Computed values

- Al2SrAs2 (space group R-3m), neutral vacancy on the Al sublattice, supercell size: 35 atoms, reference: pure elements: DFT-PBEsol formation energy 2.20 eV
- Ti2Ge (space group P4/nmm), neutral interstitial H, 24-atom cell, Ti-rich growth conditions: LAK (remark: doubtful: it includes the strain energy of another functional's geometry) formation energy -0.53 eV
- SnIn2Mg3O8 (space group Cm), neutral Mg on the In site (site 1 of 2), supercell size: 28 atoms, reference: pure elements: r2SCAN+rVV10 formation energy 0.32 eV
- Cr2LaSi2C (space group P4/mmm), neutral interstitial O, supercell size: 24 atoms, reference: pure elements: hybrid DFT (HSE06) (remark: doubtful: it includes the strain energy of another functional's geometry) formation energy -5.25 eV
- Mg2IrSi2 (space group P4/mbm), neutral Si vacancy, 40-atom cell, from the pure elements: DFT (LDA) formation energy 2.65 eV
- CuPtW (space group P4/nmm), neutral interstitial H, supercell size: 54 atoms, reference: pure elements: DFT-PBEsol formation energy 0.13 eV
- PtZrSi (space group P63mc), neutral vacancy on the Pt sublattice, supercell size: 36 atoms, reference: pure elements: hybrid DFT (HSE06) (remark: doubtful: it includes the strain energy of another functional's geometry) formation energy 3.12 eV
- AlHg2LiSe4 (space group I-4), neutral Hg on the Li site, supercell size: 40 atoms, reference: pure elements: hybrid DFT (HSE06) (remark: doubtful: it includes the strain energy of another functional's geometry) formation energy 2.93 eV
- Pt7MgCa2P3 (space group I-4m2), neutral vacancy on the Ca sublattice, supercell size: 26 atoms, reference: pure elements: DFT-PBEsol formation energy 3.83 eV
- AlGa4In3Sb8 (space group Cm), neutral Al on the In site (site 2 of 3), supercell size: 48 atoms, reference: pure elements: DFT (r2SCAN) formation energy -0.16 eV
- AuLaN (space group P4/nmm), neutral vacancy on the Au sublattice, supercell size: 24 atoms, reference: pure elements: PET-OMAD-S (machine-learned potential) formation energy 0.51 eV
- ordered ZnSe0.75Te0.25 (space group Amm2), neutral Te on the Se site (site 1 of 2), supercell size: 32 atoms, reference: pure elements: r2SCAN+D3(BJ) formation energy 0.66 eV
- SnHfPb2O6 (space group R3), neutral vacancy on the Pb sublattice (site 1 of 2), supercell size: 30 atoms, reference: pure elements: DFT (r2SCAN) formation energy 4.56 eV
- InPd2 (space group C2/m), neutral vacancy on the Pd sublattice (next to 5 In and 7 Pd), 36-atom cell, Pd-rich growth conditions: PET-OMAD-S (machine-learned potential) formation energy 1.18 eV
- Zn2Hg2S3Se (space group Cm), neutral Se on the Hg site (next to 4 S), supercell size: 32 atoms, reference: pure elements: r2SCAN+SOC (remark: doubtful: it includes the strain energy of another functional's geometry) formation energy 2.12 eV
- AlRh2Mo (space group P4/mmm), neutral vacancy on the Mo sublattice, supercell size: 32 atoms, reference: pure elements: hybrid DFT (HSE06) (remark: doubtful: it includes the strain energy of another functional's geometry) formation energy 3.50 eV
- Ti2CSb (space group R-3m), neutral interstitial O, supercell size: 28 atoms, reference: pure elements: SevenNet-0 (machine-learned potential) formation energy -2.00 eV
- Ca3As2P (space group P-62m), neutral P vacancy, 36-atom cell, from the pure elements: DFT (r2SCAN) formation energy 2.26 eV
- Mn5Al (space group Cmmm), neutral Mn vacancy (site 1 of 3), 36-atom cell, Mn-rich: DFT-PBEsol formation energy 1.82 eV
- Zr5N2 (space group P-1), neutral O interstitial, 28-atom cell, N-rich: DFT-PBEsol formation energy -5.40 eV
- Ti3Sb (space group I4/mmm), neutral interstitial O, 36-atom cell, Ti-rich growth conditions: hybrid DFT (HSE06) (remark: doubtful: it includes the strain energy of another functional's geometry) formation energy -4.78 eV
- Ga4Al2N3P3 (space group P2), neutral Al vacancy (site 2 of 2), 24-atom cell, from the pure elements: DFT-PBEsol formation energy 3.32 eV
- K2ZrTaO6 (space group Fm-3m), neutral Zr vacancy, 40-atom cell, from the pure elements: DFT-PBEsol formation energy 17.81 eV
- Ga6Ni2Co (space group P-3m1), neutral interstitial He, supercell size: 36 atoms, reference: pure elements: DFT (r2SCAN) (remark: doubtful: the cell's symmetry or starting geometry may have kept it from a lower structure) formation energy 3.36 eV
- Y4Mg5Ca (space group P4/mmm), neutral Y on the Mg site (site 2 of 3), supercell size: 40 atoms, reference: pure elements: MACE-MPA-0 (machine-learned potential) formation energy 0.72 eV
- MnHgO3 (space group R-3), neutral vacancy on the O sublattice, supercell size: 40 atoms, reference: pure elements: hybrid DFT (HSE06) (remark: doubtful: it includes the strain energy of another functional's geometry) formation energy 1.93 eV
- CoTi6Sb2 (space group P-62m), neutral vacancy on the Sb sublattice, supercell size: 27 atoms, reference: pure elements: DFT-PBEsol formation energy 3.96 eV
- Ni5FeB6 (space group Amm2), neutral vacancy on the B sublattice (site 2 of 4), supercell size: 36 atoms, reference: pure elements: DFT (r2SCAN) formation energy 0.27 eV
- Ca2BN (space group C2/m), neutral Ca interstitial, supercell size: 24 atoms, reference: pure elements: MS0 (remark: doubtful: it includes the strain energy of another functional's geometry) formation energy 3.67 eV
- Al5Co4V (space group P4/mmm), neutral Al on the Co site (site 1 of 2), supercell size: 40 atoms, reference: pure elements: DFT-PBEsol formation energy 1.80 eV
- Sr3Rh2Cu (space group R-3c), neutral Rh vacancy, 24-atom cell, from the pure elements: DFT-PBEsol formation energy 0.42 eV
- In2NAs (space group P1), neutral interstitial F, supercell size: 24 atoms, reference: pure elements: hybrid DFT (HSE06) (remark: doubtful: it includes the strain energy of another functional's geometry) formation energy -2.24 eV